DFT results

With r²SCAN, we obtain for monoclinic Ca₈CuGa₂ intermetallic in C2/m a states at the Fermi level per eV per atom of its element (Ca 3d) of 0.48, a states at the Fermi level per eV per atom of its element (Cu 3d) of 0.039, a states at the Fermi level per eV per atom of its element (Ga 4s) of 0.010 and a states at the Fermi level per eV per atom of its element (Ga 4p) of 0.65.

Calculations on rhombohedral silver in R-3m with r²SCAN yield a states at the Fermi level per eV per atom of its element (Ag 4d) of 0.038.

Calculations on monoclinic Cr₄Rh₂Ir₃ intermetallic in C2/m with r²SCAN yield a states at the Fermi level per eV per atom of its element (Cr 3d) of 0.80, a states at the Fermi level per eV per atom of its element (Rh 4d) of 0.54 and a states at the Fermi level per eV per atom of its element (Ir 5d) of 0.82.

With r²SCAN, we obtain for cubic RhPdAuBi intermetallic in F-43m a states at the Fermi level per eV per atom of its element (Rh 4d) of 1.48, a states at the Fermi level per eV per atom of its element (Pd 4d) of 0.41, a states at the Fermi level per eV per atom of its element (Au 5d) of 0.15, a states at the Fermi level per eV per atom of its element (Bi 6s) of 0.15 and a states at the Fermi level per eV per atom of its element (Bi 6p) of 0.44.

Calculations on tetragonal VPt₂Au intermetallic in P4/mmm with r²SCAN yield a states at the Fermi level per eV per atom of its element (V 3d) of 1.34, a states at the Fermi level per eV per atom of its element (Pt 5d) of 0.40 and a states at the Fermi level per eV per atom of its element (Au 5d) of 0.21.

With r²SCAN, we obtain for monoclinic Y₆RhP₂S₃ in C2/m a states at the Fermi level per eV per atom of its element (Y 4d) of 0.68, a states at the Fermi level per eV per atom of its element (Rh 4d) of 0.23, a states at the Fermi level per eV per atom of its element (P 3p) of 0.074 and a states at the Fermi level per eV per atom of its element (S 3p) of 0.056.

With r²SCAN, we obtain for tetragonal calcium scandium platinum arsenide Ca₂ScPt₇As₃ in I-4m2 a states at the Fermi level per eV per atom of its element (Ca 3d) of 0.13, a states at the Fermi level per eV per atom of its element (Sc 3d) of 0.080, a states at the Fermi level per eV per atom of its element (Pt 5d) of 0.31, a states at the Fermi level per eV per atom of its element (As 4s) of 0.025 and a states at the Fermi level per eV per atom of its element (As 4p) of 0.31.

Calculations on orthorhombic strontium platinum arsenide Sr₂PtAs₃ in Fmmm with r2SCAN+rVV10 yield a states at the Fermi level per eV per atom of its element (Sr 4d) of 0.20, a states at the Fermi level per eV per atom of its element (Pt 5d) of 0.27, a states at the Fermi level per eV per atom of its element (As 4s) of 0.023 and a states at the Fermi level per eV per atom of its element (As 4p) of 0.37.

With r2SCAN+rVV10, we obtain for tetragonal strontium platinum bismuth antimonide Sr₂Pt₄Bi₃Sb in P-4m2 a states at the Fermi level per eV per atom of its element (Sr 4d) of 0.40, a states at the Fermi level per eV per atom of its element (Pt 5d) of 0.34, a states at the Fermi level per eV per atom of its element (Bi 6s) of 0.045, a states at the Fermi level per eV per atom of its element (Bi 6p) of 0.50, a states at the Fermi level per eV per atom of its element (Sb 5s) of 0.11 and a states at the Fermi level per eV per atom of its element (Sb 5p) of 0.33.

With r²SCAN, we obtain for orthorhombic Mn₅Fe₅Si₂C₂ in Cmcm a states at the Fermi level per eV per atom of its element (Mn 3d) of 0.47, a states at the Fermi level per eV per atom of its element (Fe 3d) of 0.53, a states at the Fermi level per eV per atom of its element (Si 3p) of 0.20 and a states at the Fermi level per eV per atom of its element (C 2p) of 0.20.

With r²SCAN, we obtain for tetragonal scandium hafnium indium nitride ScHf₂InN in P4/mmm a states at the Fermi level per eV per atom of its element (Sc 3d) of 0.76, a states at the Fermi level per eV per atom of its element (Hf 5d) of 0.93, a states at the Fermi level per eV per atom of its element (In 5s) of 0.005, a states at the Fermi level per eV per atom of its element (In 5p) of 0.088 and a states at the Fermi level per eV per atom of its element (N 2p) of 0.11.

Calculations on tetragonal Hf₄FeRh₃ intermetallic in P4/mmm with r²SCAN yield a states at the Fermi level per eV per atom of its element (Hf 5d) of 0.52, a states at the Fermi level per eV per atom of its element (Fe 3d) of 0.34 and a states at the Fermi level per eV per atom of its element (Rh 4d) of 0.53.